We ran r2SCAN meta-GGA on YbMgGa4 (P-6m2, hexagonal) and found that its imaginary part of the interband dielectric function at 0.5 eV is 20, its imaginary part of the interband dielectric function at 0.75 eV is 34, its imaginary part of the interband dielectric function at 1 eV is 36, its imaginary part of the interband dielectric function at 1.25 eV is 36, its imaginary part of the interband dielectric function at 1.5 eV is 27 and its imaginary part of the interband dielectric function at 2 eV is 33.
We ran r2SCAN meta-GGA on Sr4RhCu3 (Pmm2, orthorhombic) and found that its imaginary part of the interband dielectric function at 3 eV is 7.5 and its imaginary part of the interband dielectric function at 5 eV is 2.5.